Calculated properties

Nb₃VAu₂ (Amm2)
functional: LDA
remark: doubtful: it includes the strain energy of another functional's geometry
mixing energy relative to Nb₂Au and V₂Au in the Fmmm structure: 20.60 meV atom⁻¹